Calculated properties

mBJ gives KNa3Nb4O12 (Im-3m, no. 229) (remark: doubtful) a CBM effective mass of 0.51 m0.
r2SCAN meta-GGA gives Zr4TiAl3 (Fmmm) a mean Zr–neighbor distance (12 nearest neighbors) of 3.039 Å.